Relaxed structures from a DFT study of the gas-phase ligand exchange TiHF3 + BH3 → TiH2F2 + BH2F

They can include metastable forms and fragments. Learned potentials proposed many of the starting structures.

The reactants' complex (1 B, 3 F, 4 H and 1 Ti atoms, singlet), relaxed in ωB97X-D3(BJ):
9
pbc="F F F"
Ti 0.287 0.884 -0.156
F -1.043 1.883 -0.684
F 0.954 1.586 1.295
F 1.517 0.925 -1.393
H -0.543 -0.726 -0.974
B -0.364 -1.12 0.199
H -0.938 -0.264 0.907
H -0.726 -2.234 0.397
H 0.855 -0.934 0.409
